| Compound | Case | Method | Remark | Result |
|---|---|---|---|---|
| Ti_In-H complex near the a-Al₂O₃/a-In₃GaZn₂O₈ interface | d_int = 2.3 Å (in a-In₃GaZn₂O₈, from interface #1) | hybrid DFT (HSE06) | one site in one model; not checked against measurements | energy released on binding a free H atom, with the Fermi level at the valence-band maximum of amorphous In₃GaZn₂O₈ 5.28 eV; binding energy E_b referenced to an isolated H atom, positive for a bound state, for the Fermi level at the middle of the amorphous In₃GaZn₂O₈ band gap 4.15 eV; E_bind of H (isolated-atom reference, positive = stable against loss of the atom), E_F at the amorphous In₃GaZn₂O₈ CBM 3.02 eV |
| an O vacancy with added H near the interface of amorphous Al2O3 on amorphous InGaZn4O7 | 0.2 Å into the amorphous InGaZn4O7 from interface 2 | DFT (r2SCAN) | one site in one model; a lower structure may be missing; the passivant doesn't stay bonded at the defect; includes a wider rearrangement of the stack; not checked against measurements | energy released on binding a free H atom, with the Fermi level at the valence-band maximum of amorphous InGaZn₄O₇ 4.70 eV; binding energy E_b referenced to an isolated H atom, positive for a bound state, for the Fermi level at the middle of the amorphous InGaZn₄O₇ band gap 4.03 eV; E_bind of H (isolated-atom reference, positive = stable against loss of the atom), E_F at the amorphous InGaZn₄O₇ CBM 3.37 eV |
| regular Si-Si bond with added H near the interface of SiO2 on Si(001) | d_int = 0.2 Å (in a-SiO₂, from interface #2) | hybrid DFT (HSE06) | one site in one model; the passivant doesn't stay bonded at the defect; the defect moves or rebonds away from this site; not checked against measurements | binding energy of H relative to a free H atom (positive if bound), charge state 0 before and after binding 1.10 eV; E_bind (isolated H atom reference, E_F = E_VBM(Si), > 0 if bound) 1.93 eV; BE relative to gas-phase atomic H (E_F = (E_C + E_V)/2 of Si, positive = favorable binding) 1.36 eV |
| Ga vacancy containing extra H near the interface of amorphous Al₂O₃ on amorphous InGaZnO₄ | d_int = 2.2 Å (in a-InGaZnO₄, from interface #1) | HISS | one site in one model; includes a wider rearrangement of the stack; the passivant doesn't stay bonded at the defect; its depth differs with its charge; not checked against measurements | binding energy of H relative to a free H atom (positive if bound), charge state +3 before and after binding 4.20 eV; binding energy of H relative to a free H atom (positive if bound), charge state +2 before and after binding 5.07 eV; binding energy of H relative to a free H atom (positive if bound), charge state +1 before and after binding 4.36 eV; binding energy E_b referenced to an isolated H atom, positive for a bound state, for the Fermi level at the middle of the amorphous InGaZnO₄ band gap 4.73 eV |
| O vacancy with added H near the amorphous SiO₂/amorphous InGaZnO₄ interface (model 2) | d_int = 6.6 Å (in a-InGaZnO₄, from interface #1) | hybrid DFT (HSE06) | one site in one model; a nearby site is lower; a lower state of another sort isn't counted; a lower structure may be missing; the passivant doesn't stay bonded at the defect; not checked against measurements | binding energy of H relative to a free H atom (positive if bound), charge state +2 before and after binding 3.14 eV |
| Ga vacancy containing extra H near the interface of amorphous HfO₂ on amorphous InGa₃Zn₂O₈ | d_int = 3.0 Å (in a-InGa₃Zn₂O₈, from interface #1) | DFT (r2SCAN) | one site in one model; the defect moves or rebonds away from this site; includes a wider rearrangement of the stack; the passivant doesn't stay bonded at the defect; not checked against measurements | binding energy of H relative to a free H atom (positive if bound), charge state +2 before and after binding 4.41 eV |
| an O vacancy with added H near the interface of amorphous Al2O3 on bixbyite In2O3(001) | 0.0 Å into the bixbyite In2O3 from interface 1 | HISS | one site in one model; the passivant doesn't stay bonded at the defect; a nearby site is lower; a lower state of another sort isn't counted; not checked against measurements | energy needed to detach the bound H as a free atom when E_F lies at the bixbyite In₂O₃ valence band maximum (VBM) 5.47 eV; H binding energy relative to the gas-phase atom (positive when bound, E_F midway between the VBM and CBM of bixbyite In₂O₃) 3.70 eV |
| Si_In-H complex near the a-HfO₂/a-In₂O₃ interface | d_int = 3.1 Å (in a-In₂O₃, from interface #1) | DFT (r2SCAN) | one site in one model; includes a wider rearrangement of the stack; not checked against measurements | binding energy of H relative to a free H atom (positive if bound), charge state +2 before and after binding 4.72 eV; energy released on binding a free H atom, with the Fermi level at the valence-band maximum of amorphous In₂O₃ 4.85 eV; binding energy E_b referenced to an isolated H atom, positive for a bound state, for the Fermi level at the middle of the amorphous In₂O₃ band gap 4.18 eV; E_bind of H (isolated-atom reference, positive = stable against loss of the atom), E_F at the amorphous In₂O₃ CBM 3.54 eV |
| a Ge dangling bond (backed by two Ge and one O) with added H near the interface of SiO2 on Ge(001) | 0.6 Å into the Ge from interface 1 | HISS | one site in one model; a lower structure may be missing; not checked against measurements | binding energy of H relative to a free H atom (positive if bound), charge state 0 before and after binding 3.25 eV; E_bind (isolated H atom reference, E_F = E_VBM(Ge), > 0 if bound) 2.98 eV; BE relative to gas-phase atomic H (E_F = (E_C + E_V)/2 of Ge, positive = favorable binding) 3.09 eV; H detachment energy to a free atom (electron chemical potential at the Ge conduction band bottom, positive if bound) 2.62 eV |
| N on O's site with added H near the interface of amorphous HfO2 on amorphous InGaZn4O7 | 0.5 Å into the amorphous InGaZn4O7 from interface 1 | hybrid DFT (HSE06) | one site in one model; not checked against measurements | binding energy of H relative to a free H atom (positive if bound), charge state 0 before and after binding 4.24 eV; E_bind of H (isolated-atom reference, positive = stable against loss of the atom), E_F at the amorphous InGaZn₄O₇ CBM 3.39 eV |
| near-interface C dangling bond (three C–Si back bonds) in model 3 of polar-face 4H-SiC/SiO₂ after H addition | 0.9 Å into the 4H-SiC from its (0001̄) carbon-face interface with SiO₂ (interface 2) | HISS | one site in one model; a lower structure may be missing; the same calculation in HSE06 missed its lab check | binding energy of H relative to a free H atom (positive if bound), charge state 0 before and after binding 4.40 eV; binding energy with respect to free atomic hydrogen (positive when bound) for E_F at the valence band edge of 4H-SiC 4.40 eV; binding energy relative to an isolated H atom with the Fermi level at midgap of 4H-SiC (positive = bound) 4.40 eV; energy released on binding a free H atom with the Fermi level at the bottom of the 4H-SiC conduction band 2.94 eV |
| N dangling bond (back-bonded to two Si atoms) with added H near the Si₄O₅N₂/Si(001) interface | d_int = 4.5 Å (in a-Si₄O₅N₂, from interface #2) | DFT (r2SCAN) | one site in one model; a lower structure may be missing; not checked against measurements | E_bind (isolated H atom reference, E_F = E_VBM(Si), > 0 if bound) 4.36 eV; BE relative to gas-phase atomic H (E_F = (E_C + E_V)/2 of Si, positive = favorable binding) 3.98 eV; H detachment energy to a free atom (electron chemical potential at the Si conduction band bottom, positive if bound) 3.60 eV |
| C dangling bond with three Si neighbors and an added H atom near the 4H-SiC(0001)/Al₂O₃ interface | 1.1 Å into the 4H-SiC from its (0001̄) carbon-face interface with Al₂O₃ (interface 2) | HISS | one site in one model; a lower structure may be missing; the same calculation in HSE06 missed its lab check | binding energy of H relative to a free H atom (positive if bound), charge state 0 before and after binding 4.25 eV; binding energy with respect to free atomic hydrogen (positive when bound) for E_F at the valence band edge of 4H-SiC 4.25 eV; binding energy relative to an isolated H atom with the Fermi level at midgap of 4H-SiC (positive = bound) 4.12 eV; energy released on binding a free H atom with the Fermi level at the bottom of the 4H-SiC conduction band 2.28 eV |
| W_In-H complex near the a-HfO₂/a-In₃GaZn₂O₈ interface | d_int = 1.3 Å (in a-In₃GaZn₂O₈, from interface #1) | HISS | one site in one model; includes a wider rearrangement of the stack; its depth differs with its charge; not checked against measurements | binding energy of H relative to a free H atom (positive if bound), charge state +3 before and after binding 2.90 eV; energy released on binding a free H atom, with the Fermi level at the valence-band maximum of amorphous In₃GaZn₂O₈ 5.62 eV; binding energy E_b referenced to an isolated H atom, positive for a bound state, for the Fermi level at the middle of the amorphous In₃GaZn₂O₈ band gap 4.03 eV; E_bind of H (isolated-atom reference, positive = stable against loss of the atom), E_F at the amorphous In₃GaZn₂O₈ CBM 2.48 eV |
| near-interfacial V_O defect with one H atom added, a-Al₂O₃ on a-InGa₃Zn₂O₈ | d_int = 0.7 Å (in a-Al₂O₃, from interface #1) | hybrid DFT (HSE06) | one site in one model; includes a wider rearrangement of the stack; not checked against measurements | binding energy of H relative to a free H atom (positive if bound), charge state +1 before and after binding 4.14 eV |
| an As dangling bond (backed by one Al, one Ga and one In) with added H near the interface of Al2O3 on As-terminated In0.5Ga0.5As(001) | 0.8 Å into the In0.5Ga0.5As from interface 2, the lower As-terminated (001) face of In0.5Ga0.5As against Al2O3 | hybrid DFT (HSE06) | one site in one model; the carrier is trapped on other atoms nearby; a lower structure may be missing; not checked against measurements | binding energy of H relative to a free H atom (positive if bound), charge state 0 before and after binding 2.66 eV |
| N dangling bond (backed by three Ga) with added H near the interface of SiO2 on the polar faces of GaN | interface 2 (SiO₂ on N-polar GaN(0001̄)), 1.0 Å into the GaN | HISS | one site in one model; a lower structure may be missing; not checked against measurements | binding energy of H relative to a free H atom (positive if bound), charge state 0 before and after binding 4.95 eV; E_b vs. free H atom (E_F = E_V of GaN, positive when bound) 4.95 eV; E_bind(H) (isolated-atom reference, exothermic positive, E_F at midgap of GaN) 4.95 eV; energy gain on capture of a neutral H atom from vacuum (Fermi level at the GaN conduction-band minimum, positive if exothermic) 2.99 eV |
| an O vacancy with added H near the interface of amorphous HfO2 on amorphous InGaZnO4 | 1.1 Å into the amorphous HfO2 from interface 1 | hybrid DFT (HSE06) | one site in one model; a nearby site is lower; a lower state of another sort isn't counted; a lower structure may be missing; the passivant doesn't stay bonded at the defect; includes a wider rearrangement of the stack; not checked against measurements | energy released on binding a free H atom, with the Fermi level at the valence-band maximum of amorphous InGaZnO₄ 7.89 eV; binding energy E_b referenced to an isolated H atom, positive for a bound state, for the Fermi level at the middle of the amorphous InGaZnO₄ band gap 6.57 eV; E_bind of H (isolated-atom reference, positive = stable against loss of the atom), E_F at the amorphous InGaZnO₄ CBM 5.26 eV |
| Ge dangling bond (backed by three Si) with added H near the interface of SiO2 on relaxed Si0.75Ge0.25(001) | within Si₀.₇₅Ge₀.₂₅, 0.6 Å from interface no. 2 | DFT (r2SCAN) | one site in one model; a lower structure may be missing; the same calculation in HSE06 missed its lab check | binding energy of H relative to a free H atom (positive if bound), charge state 0 before and after binding 3.17 eV; E_b vs. free H atom (E_F = E_V of Si₀.₇₅Ge₀.₂₅, positive when bound) 3.17 eV; E_bind(H) (isolated-atom reference, exothermic positive, E_F at midgap of Si₀.₇₅Ge₀.₂₅) 3.17 eV; energy gain on capture of a neutral H atom from vacuum (Fermi level at the Si₀.₇₅Ge₀.₂₅ conduction-band minimum, positive if exothermic) 2.96 eV |
| Si dangling bond (backed by three N) with added H near the interface of SiO2 on Si3N4 (model 2) | d_int = 5.4 Å (in a-Si₃N₄, from interface #1) | HISS | one site in one model; a lower structure may be missing; not checked against measurements | binding energy of H relative to a free H atom (positive if bound), charge state 0 before and after binding 3.76 eV; energy released on binding a free H atom, with the Fermi level at the valence-band maximum of amorphous Si₃N₄ 1.50 eV |
| N dangling bond (back-bonded to two Si atoms) with added H near the Si₃N₄/Si(001) interface | d_int = 4.4 Å (in a-Si₃N₄, from interface #1) | hybrid DFT (HSE06) | one site in one model; a lower structure may be missing; not checked against measurements | binding energy of H relative to a free H atom (positive if bound), charge state 0 before and after binding 4.61 eV; E_bind (isolated H atom reference, E_F = E_VBM(Si), > 0 if bound) 4.52 eV; BE relative to gas-phase atomic H (E_F = (E_C + E_V)/2 of Si, positive = favorable binding) 3.95 eV; H detachment energy to a free atom (electron chemical potential at the Si conduction band bottom, positive if bound) 3.39 eV |
| Ga dangling bond (backed by three N) with added H near the interface of Al2O3 on Al0.25Ga0.75N(0001) | interface 1 (Al₂O₃ on Ga-polar Al₀.₂₅Ga₀.₇₅N(0001)), 0.8 Å into the Al₀.₂₅Ga₀.₇₅N | HISS | one site in one model; a lower structure may be missing; not checked against measurements | binding energy of H relative to a free H atom (positive if bound), charge state 0 before and after binding 3.36 eV; E_bind(H) (isolated-atom reference, exothermic positive, E_F at midgap of Al₀.₂₅Ga₀.₇₅N) 2.17 eV; energy gain on capture of a neutral H atom from vacuum (Fermi level at the Al₀.₂₅Ga₀.₇₅N conduction-band minimum, positive if exothermic) 2.75 eV |
| N occupying a lattice site of Si with additional H near the interface between a film of Al₂O₃ and its Si(001) substrate | depth 3.5 Å in the Si, upper (001) face against Al₂O₃, interface 1 | HISS | one site in one model; the passivant doesn't stay bonded at the defect; not checked against measurements | binding energy of H relative to a free H atom (positive if bound), charge state 0 before and after binding 3.10 eV; BE relative to gas-phase atomic H (E_F = (E_C + E_V)/2 of Si, positive = favorable binding) 3.10 eV; H detachment energy to a free atom (electron chemical potential at the Si conduction band bottom, positive if bound) 2.89 eV |
| an O dangling bond (backed by two Hf) with added H near the interface of amorphous HfO2 on monolayer WSe2 | 1.5 Å into the amorphous HfO2 from interface 1 | r2SCAN+rVV10 | one site in one model; a lower structure may be missing; not checked against measurements | binding energy (positive if bound) relative to a free H atom (Fermi level at the VBM of monolayer WSe2) 3.67 eV; binding energy (positive if bound) relative to a free H atom (Fermi level at mid-gap of monolayer WSe2) 2.96 eV; binding energy (positive if bound) relative to a free H atom (Fermi level at the CBM of monolayer WSe2) 2.26 eV |
| Si dangling bond (backed by two Si and one Ge) with added H near the interface of HfO2/SiO2 on Si0.5Ge0.5(001) strained to Si | 0.6 Å deep in Si₀.₅Ge₀.₅ from interface 4, the bottom (001) face of Si₀.₅Ge₀.₅ in contact with SiO₂ | DFT (r2SCAN) | one site in one model; a lower structure may be missing; the same calculation in HSE06 missed its lab check | binding energy of H relative to a free H atom (positive if bound), charge state 0 before and after binding 3.32 eV; E_b vs. free H atom (E_F = E_V of Si₀.₅Ge₀.₅, positive when bound) 3.32 eV; E_bind(H) (isolated-atom reference, exothermic positive, E_F at midgap of Si₀.₅Ge₀.₅) 3.20 eV; energy gain on capture of a neutral H atom from vacuum (Fermi level at the Si₀.₅Ge₀.₅ conduction-band minimum, positive if exothermic) 2.99 eV |
| O dangling bond (backed by one Ge) with added H near the interface of GeO2 on Ge(001) (model 2) | d_int = 4.3 Å (in a-GeO₂, from interface #2) | HISS | one site in one model; a lower structure may be missing; includes a wider rearrangement of the stack; not checked against measurements | binding energy of H relative to a free H atom (positive if bound), charge state 0 before and after binding 5.48 eV; E_bind (isolated H atom reference, E_F = E_VBM(Ge), > 0 if bound) 4.72 eV; BE relative to gas-phase atomic H (E_F = (E_C + E_V)/2 of Ge, positive = favorable binding) 4.26 eV; H detachment energy to a free atom (electron chemical potential at the Ge conduction band bottom, positive if bound) 3.79 eV |